Computed values

Cu2ZnZrSe4 [I-42m]; SevenNet-0 (machine-learned potential); lowest zone-centre optic mode frequency (negative when imaginary) 28.78 cm^-1
Ti₅VSn₂O₂ [#38], P = 3 GPa; DFT-r2SCAN; calculated band gap 0.0 eV